r2SCAN gives K3Cr(O2)4 (I-42m) a site moments (Cr) of 1.05 μB. r2SCAN predicts that trigonal SrNpTiO6 (No. 163) has an electron density of states mass of 16 m_e, an effective density of conduction states at 300 K of 1.7e+21 per cm³, a distance to the next conduction band of its spin of 0.00 eV, a distance to the conduction bottom of the other spin of 0.12 eV, a hole density of states mass of 29 m_e and an effective density of valence states at 300 K of 4e+21 per cm³.